DFT results

AgInSe$_{2}$ [P4/nmm, tetragonal], +3% biaxial strain parallel to (001), zero out-of-plane strain | DFT-PBEsol | calculated E$_{g}$: 0.00 eV; vs measured: unstrained AgInSe2 (I-42d): band gap 1.2 eV
InAl2As2Sb [Imm2], -0.8% uniaxial strain along [010] | LAK | calculated E$_{g}$: 1.21 eV